rhombohedral gallium monosulfide [R3̄m] | r2SCAN | bulk elastic modulus: 25 GPa [observed: GaS (P63/mmc): bulk modulus 37 GPa]
Ba2MoO5 [P212121] | r2SCAN+U | mass density: 6.06 g/cm³ | E_compound − E_competing phases: -33 meV/atom
rhombohedral Sn₄Sb₂Te [R3̄m] | r2SCAN | magnetic moment per atom: 0.00 μB/atom
cubic ordered Hf₀.₇₅Ti₀.₂₅N [Pm3̄m] | PBEsol | mass density: 12.10 g/cm³ | E_compound − E_competing phases: 37 meV/atom | density of states at the Fermi level: 0.36 per eV per atom
orthorhombic Mg₂GaAlO₅ [Ima2] | r2SCAN | magnetic moment per atom: 0.00 μB/atom
trigonal Li₃Ag₂F₄ [P3m1] | r2SCAN, Reuss's bound at 300 K | bulk modulus (Reuss bound) at 300 K calculated with r²SCAN: 57.0 GPa
Ag2Te3 [R-3m], (01-15) surface | r2SCAN+rVV10 | surface energy per unit area: 0.40 J m-2
tetragonal LiZnAlAs₂ [P4̄m2] | HSEsol | heat of formation: -0.58 eV/atom
tetragonal ordered Sn₀.₅Si₀.₅Se₂ [I4̄2m] | G0W0 with spin-orbit coupling | calculated band gap Eg: 1.48 eV
orthorhombic Ca₂AgN [Cmcm] | PBEsol | mass density: 4.27 g/cm³ | E_compound − E_competing phases: 5 meV/atom | density of states at the Fermi level: 0.14 per eV per atom
tetragonal LiNiPdSb [P4/nmm], (101) face, no spin | r2SCAN (remark: perhaps lowered by a distortion) | surface energy per unit area: 0.92 J m-2
ScFe2Ga [I4/mmm] | r2SCAN | heat of formation: -0.10 eV/atom
Be2B2O5 [P21] | r2SCAN for the defects, against the other code's G0W0 band edges | p-type Fermi-level pinning energy relative to the G₀W₀ valence band maximum: 2.80 eV | n-type doping limit below the G0W0 CBM: 5.66 eV
orthorhombic LiSr₂AlSn₂ [Ibam] | PBEsol | G: 25 GPa | Young modulus: 62 GPa
tetragonal CsBa₂SiO₄F [I4/mcm] | HSE06 | calculated minimum direct band gap: 5.97 eV
orthorhombic MgGaAl₄ [Cmcm] | optB86b-vdW | mass density: 3.19 g/cm³ | E_compound − E_competing phases: 77 meV/atom | density of states at the Fermi level: 0.38 per eV per atom
cubic Sm₃Au₃Bi₄ [I4̄3d] | r2SCAN | volume per atom: 26.5 Å³ per atom
Y3InBi4 [Pm-3m], (100) surface | r2SCAN | surface energy per unit area: 0.47 J m-2
Y3Pd7Au2 [P4/mmm], spin-orbit: if heavy | Ziman's formula (on r2SCAN's electron-phonon coupling, with PBEsol's spin-orbit correction) | phonon-limited TCR at 300 K (r2SCAN, including any SOC correction): 0.351 % per K
tetragonal RbMn₈As₄Te₂ [I4/mmm] | r2SCAN | bulk elastic modulus: 23 GPa
CuAu4Sn [R3] | r2SCAN | magnetic moment per atom: 0.00 μB/atom
hexagonal KZnAs [P6₃/mmc] | HSE06 | calculated band gap Eg: 1.08 eV
tetragonal TiWO₅ [I4] | r2SCAN+U | heat of formation: -2.62 eV/atom
NiBe3 [Fm-3m] | r2SCAN | bulk elastic modulus: 161 GPa